DFT results

Formula, Space group, System, Method, "Length of each of the 3 shortest Hf–C contacts, counting neighbors of Hf and of its unrelaxed position [angstrom]", Spring constant for stretching between hafnium and each of the 3 closest carbon atoms adjacent to it or to its initial position [eV/Å²], "Length of each of the 3 shortest Hf–Si contacts, counting neighbors of Hf and of its unrelaxed position [angstrom]", Spring constant for stretching between hafnium and each of the 3 closest silicon atoms adjacent to it or to its initial position [eV/Å²], Interatomic distance between Hf and the 4th nearest of the silicon atoms neighboring it or its starting position [angstrom], Radial force constant for the 4th shortest Hf–Si contact (counting Si atoms neighbouring Hf or its unrelaxed site) [eV/Å²]
3C-SiC, F-43m, "Hf on C's site, charge +2, Hf relaxed off the site, like an interstitial beside a vacancy", r2SCAN, 2.17, 10.8, 2.36, 17.9, 3.02, 1.5